Crystal, System, Method, Remark, Result
reaction Ru(dmpd)* → Ru* + dmpd* on Ru(10-15), "dmpd: 2,4-dimethylpentadienyl", harmonic transition-state theory on r2SCAN+rVV10//rev-vdW-DF2, the same calculation in rev-vdW-DF2 missed its lab check on barriers; an earlier saddle may be higher, "log10 of the forward rate constant in s⁻¹ (200 °C) 9.9; log10 of the forward rate constant in s⁻¹ (300 °C) 10.3; log10 of the forward rate constant in s⁻¹ (400 °C) 10.7; log10 of the backward rate constant in s⁻¹ (300 °C, per site at unit coverages) 7.6"
"loss of one H atom from adsorbed CH3NH2 to the Mo(321) surface, leaving CH3NH* and H*", -, harmonic transition-state theory on RPBE//rev-vdW-DF2, -, "log10 of the forward rate constant in s⁻¹ (200 °C) 6.4; log10 of the forward rate constant in s⁻¹ (300 °C) 7.5; log10 of the forward rate constant in s⁻¹ (400 °C) 8.2; log10 of the backward rate constant in s⁻¹ (300 °C, per site at unit coverages) -3.5; log10 of the reaction probability per collision from the gas (300 °C) -2.5"
Rh(C2H5)(CO)2(a) → Rh(CO)2(a) + C2H5(a) on the rhodium (111) surface, -, harmonic transition-state theory on r2SCAN+rVV10//rev-vdW-DF2, the same calculation in rev-vdW-DF2 missed its lab check on barriers; the slab's lower magnetic state isn't used, "log10 of the forward rate constant in s⁻¹ (200 °C) 8.2; log10 of the forward rate constant in s⁻¹ (300 °C) 8.9; log10 of the forward rate constant in s⁻¹ (400 °C) 9.5; log10 of the backward rate constant in s⁻¹ (300 °C, per site at unit coverages) 9.3"
the reaction Ir(acac)(CO)2* + H* → Ir(CO)2* + Hacac* on Ir(111), "Hacac: acetylacetone (enol), acac: acetylacetonate", harmonic transition-state theory on RPBE//rev-vdW-DF2, "the saddle is only one stage's, and another may be higher; DFT didn't follow the whole path; the saddle is mainly another motion than the bond's breaking", "log10 of the forward rate constant in s⁻¹ (200 °C, per site at unit coverages) -7.5; log10 of the forward rate constant in s⁻¹ (300 °C, per site at unit coverages) -4.0; log10 of the forward rate constant in s⁻¹ (400 °C, per site at unit coverages) -1.5; log10 of the backward rate constant in s⁻¹ (300 °C, per site at unit coverages) 2.5"